DFT results

Calculations on the reaction C (second layer) + Si (top layer) → C (top layer) + Si (second layer) (direct exchange between the top two layers; the two bonded atoms swap places directly, with no adatom or vacancy to help) on clean Si(001)-2×1 (2.36 nm² cell) with transition-state theory on RPBE//r²SCAN+rVV10 (remark: not checked against measurements; a bare dimer is flat rather than buckled in some state; a structure isn't fully relaxed; its electronic state is in doubt) yield a log10 k_int (k_int in s⁻¹, from an intermediate) at 400 °C of -0.6, a log10 k_int (k_int in s⁻¹, from an intermediate) at 600 °C of 2.6, a log10 k_int (k_int in s⁻¹, from an intermediate) at 800 °C of 4.6 and a log10 k_int (k_int in s⁻¹, from an intermediate) at 1000 °C of 6.0. Calculations on the reaction Si2H6(g) → SiH3* + SiH3* (dissociative adsorption) at the two atoms of one dimer (bare Si and bare Si) on otherwise Cl-terminated Si(001)-(2×1) (2.36 nm² simulation cell) with transition-state theory on rev-vdW-DF2//r²SCAN+rVV10 (remark: r2SCAN+rVV10 missed its lab check on barriers) yield a log10[k(800 °C)/s⁻¹], starting from the adsorbed state of 9.8 and a log10[k(1000 °C)/s⁻¹], starting from the adsorbed state of 10.2. With transition-state theory on HSE06-D3(BJ)//r²SCAN+rVV10 with a ωB97M-V cluster correction, we obtain for the reaction O-H* + SiH3Me → O-SiH2Me* + H2 (first ligand exchange) on a-SiO₂ (4.1 OH/nm²) (computational cell spanning 1.45 nm^2) (remark: r2SCAN+rVV10 missed its lab check on barriers; one patch of a glass that a learned potential made) a base-10 log of the elementary-step rate constant, in s⁻¹, from the adsorbed initial state at 300 °C of -3.5 and a base-10 log of the elementary-step rate constant, in s⁻¹, from the adsorbed initial state at 400 °C of -1.3. Calculations on the reaction AsH3(g) → AsH2* + H* (dissociative adsorption; AsH2 goes to the Si atom and H to the Ge atom) at two bonded surface atoms (bare Si and bare Ge) on otherwise hydrogen-covered silicon (110) surface (1.25 nm² simulation cell) with transition-state theory on r²SCAN+rVV10 (remark: this method missed its lab check on barriers) yield a log10[k(800 °C)/s⁻¹], starting from the adsorbed state of 10.5 and a log10[k(1000 °C)/s⁻¹], starting from the adsorbed state of 10.8. With transition-state theory on HSE06-D3(BJ)//r²SCAN+rVV10, we obtain for the reaction Cl* + H* → HCl(g) (recombinative desorption) at the two atoms of one dimer (Ge-Cl and Ge-H) on otherwise clean germanium(001)-2×1, strained by −3.0% in-plane (2.41 nm² simulation cell) (remark: r2SCAN+rVV10 missed its lab check on barriers; the products lie above the transition state) a log k (base 10, s⁻¹), 300 °C of -0.9, a log k (base 10, s⁻¹), 400 °C of 1.2 and a log k (base 10, s⁻¹), 500 °C of 2.8.